Simulation summary

HSE06 gives Ti on Si's site next to a vacancy of Si in 4H-SiC in P63mc (4H polytype, charge -3, spin 1/2, on the hexagonal site of Si and the quasi-cubic site of Si, about C1 symmetry, nucleus: Si with 4 C at 1.83 to 1.90 Å, 1.83 Å from the atom with the most spin) a spin-up minus spin-down electron count in the atom's Voronoi cell of 0.008 electrons, a PAW-sphere s spin population of the atom of -0.003 electrons, a spin-up minus spin-down p occupation in the atom's PAW sphere of -0.008 electrons and a d contribution to the site's PAW-sphere spin magnetisation of 0.010 electrons.

PBEsol on HSE06 geometries predicts that interstitial Ru in diamond cubic Si in Fd-3m (charge -1, spin 1/2, about D2d symmetry, nucleus: Si with 4 Si at 2.35 to 2.36 Å, 5.94 Å from the atom with the most spin, mean of 4 alike) has a spin-up minus spin-down electron count in the atom's Voronoi cell of 0.000 electrons.

DD-PBE0 on HSE06 geometries predicts that Au on Hf's site in monoclinic HfO2 in P21/c (charge -2, spin 1/2, about C1 symmetry, nucleus: Au with 4 O at 2.06 to 2.23 Å, part of the defect and with the most spin) has a spin-up minus spin-down electron count in the atom's Voronoi cell of 0.548 electrons.